Calculated properties

## Ba1 Lu2 O4 [Fd-3m, no. 227]
MACE-MPA-0 (machine-learned potential) results
Hill-averaged shear modulus G_H: 33.04 GPa
VRH Young's modulus: 89.75 GPa
C11: 132.0 GPa
C12: 92.05 GPa
C44: 46.33 GPa
Poisson's ratio (Voigt–Reuss–Hill average): 0.358

## CaLa3Se4 [Cmmm]
DFT (r2SCAN) results
remark: without LO-TO splitting
maximum zone-center phonon frequency (no LO-TO splitting): 189 cm^-1

## Ag1 Lu1 O2 [P63/mmc, no. 194]
DFT-PBEsol results
Hill-averaged shear modulus G_H: 32.48 GPa
VRH Young's modulus: 89.53 GPa
C11: 183.9 GPa
C12: 62.47 GPa
C13: 88.41 GPa

## Hf1 In1 Pd2 [P4/mmm, no. 123], (001) plane strained biaxially by -0.8%
DFT (r2SCAN) results
remark: without LO-TO splitting
maximum zone-center phonon frequency (no LO-TO splitting): 162 cm^-1

## Cl4 Si1 [I-43m, no. 217], at 0.5 GPa
HSE06+D3 results
calculated energy gap: 7.21 eV

## V2CoNiSi2 [P-4m2]
mBEEF results
remark: doubtful
net magnetic moment μ: 0.17 μB per atom

## O4 S3 Te1 Zr4 [I4mm, no. 107]
DFT (r2SCAN) results
effective mass of electrons: 0.43 m_0

## In2 Lu1 Mg1 Pd4 [R-3m, no. 166]
MACE-MPA-0 (machine-learned potential) results
lowest optical phonon frequency at Γ (imaginary shown as negative): 59.69 cm^-1

## Ag1 Ge1 Pd2 Si2 Y3 [Amm2, no. 38], uniaxial strain ε = +3% along [100]
LAK results
density of electronic states g(E) within roughly 0.2 eV on either side of the Fermi level: 0.536 states/eV per atom

## Fe3In2Si4 [Cmcm]
SG4 results
density of electronic states g(E) within roughly 0.4 eV on either side of the Fermi level: 0.443 states/eV per atom

## Co1 In1 Sc3 [P63/mmc, no. 194]
DFT-PBEsol results
ΔH_f: -0.35 eV/atom

## Al1 Fe3 Pt12 [P4/mmm, no. 123]
DFT-PBEsol results
remark: not the ground state
density of electronic states g(E) within roughly 0.4 eV on either side of the Fermi level: 0.980 states/eV per atom
spin polarization near the Fermi level: -30.29 %
maximum local spin moment: 3.290 μ_B

## Nb1 S6 Ti1 V1 [Cm, no. 8], uniaxially strained by -2.25% along [010], zero transverse strain
DFT (LDA) results
density of electronic states g(E) within roughly 0.2 eV on either side of the Fermi level: 0.884 states/eV per atom
maximum local spin moment: 0.001 μ_B

## In1 N1 Zr2 [P63/mmc, no. 194], uniaxial strain ε = -0.5% along [0001]
DFT-PBEsol results
volume: 17.0 Å³/atom

## Mo2 Re2 S1 Se7 [Cm, no. 8]
r2SCAN+D3(BJ) results
density of electronic states g(E) within roughly 0.4 eV on either side of the Fermi level: 0.179 states/eV per atom

## Mo3 N5 W2 [P-6m2, no. 187]
TM results
volume: 10.2 Å³/atom

## Ir3 Nb1 [P63/mmc, no. 194]
DFT (LDA) results
calculated energy gap: 0.00 eV

## Co1 Ge3 Lu1 [I4mm, no. 107]
SevenNet-l3i5 (machine-learned potential) results
ΔH_f: -0.46 eV/atom

## FrK2AgAu2P2 [C2/m]
DFT-PBEsol results
remark: doubtful
effective mass of electrons: 0.21 m_0

## Al1 As1 O4 [C2221, no. 20]
DFT-PBEsol results
transverse elastic wave velocity in the polycrystal: 2.747 km/s
Debye temperature from elastic wave velocities: 355.0 K

## F4 H2 K3 Lu1 [C2/m, no. 12]
AM05 results
remark: doubtful: it includes the strain energy of another functional's geometry
ΔH_f: -2.25 eV/atom

## Ni1 O1, 2D sheet, at the lattice parameters of SnO
DFT-PBEsol results
remark: doubtful
net magnetic moment μ: 0.34 μB per atom

## polar orthorhombic ZrO2, (010) plane strained biaxially by +3%
DFT (r2SCAN) results
effective mass of electrons: 1.31 m_0

## In3 Pt2 [P-3m1, no. 164], uniaxial strain ε = -4.5% along [0001]
DFT (r2SCAN) results
volume: 19.9 Å³/atom